Computed values

zinc-blende GaAs, platinum interstitial, neutral
functional: HSE06
d_Pt–Ga (3 nearest Ga): 2.48 angstrom
d_Pt–As (3 nearest As): 2.51 angstrom